Compound; Symmetry; Functional; Result
ZrMo; Imma; r2SCAN meta-GGA; "shear modulus 48.8 GPa; Young's modulus 132 GPa; ν 0.35; density 8.24 g/cc; incompressibility K 146 GPa; universal anisotropy index A^U 2.4"
PuIn₃Y₂Te₆; C2/m; r2SCAN+rVV10; ΔHf -1.1 eV atom⁻¹